We ran r2SCAN on tetragonal Y2BiO (space group P4/nmm, No. 129) and found that its phonon-limited resistivity at 300 K along the best direction is 31.52 μΩ cm, its ratio of the highest to the lowest resistivity by direction is 17.20, its phonon-limited resistivity at 77 K by Ziman's formula in r2SCAN is 7.76 μΩ cm, its rise of the phonon-limited resistivity with temperature at 300 K in r2SCAN is 0.367 % per K, its Drude lifetime of the electrons at 300 K in r2SCAN is 8.8 fs and its plasma energy in r2SCAN is 3.48 eV.

We ran HSE06 on Mg6ZrS8 (space group Cmmm) and found that its calculated least direct gap is 2.92 eV, its density is 2.91 g/cm³ and its energy above competing phases is 27 meV/atom.

We ran r2SCAN on monoclinic La4TiV4O15 (space group C2/c, No. 15) and found that its volume is 12.1 Å³/atom.

When Tb4PtGa12 (space group Im-3m) is calculated with r2SCAN, the shear modulus is 63 GPa and the Young's modulus is 153 GPa.